Calculated properties

Compound, Functional, Remark, Spread (1σ) of the +1/-1 defect transition level over sites [eV], Spread (1σ) of the +1/0 defect transition level over sites [eV], Spread (1σ) of the 0/-1 defect transition level over sites [eV], RMS deviation of E(+1/-1) − EV from its site average [eV], RMS deviation of E(+1/0) − EV from its site average [eV], RMS deviation of E(0/-1) − EV from its site average [eV]
single N-for-O substitution in an amorphous InGaZnO4 model obtained by cooling at 3 K ps⁻¹, HSE06 (relaxed in HSE06), "a learned potential made the glass; not checked against measurements, and a related check on crystals missed", 0.21, 0.29, 0.32, 0.22, 0.27, 0.35